Calculated properties

(310)-oriented In4AsP3 surface in No. 215; r2SCAN+rVV10; surface formation energy 1.0 J/m²
Zn2BiSb3 in No. 14; DFT (r2SCAN) (remark: with spin-orbit coupling); E_hull (compound itself excluded from the hull) 48 meV/atom
(201)-oriented PbAs2Te4 surface in No. 12; r2SCAN+rVV10; surface formation energy 0.3 J/m²
wurtzite BeTe in P63mc, temperature: 300, bands: hse06, carriers: holes, doping: 19; strained cells' levels (r2SCAN, without spin-orbit coupling); DP constant for holes 2.5 eV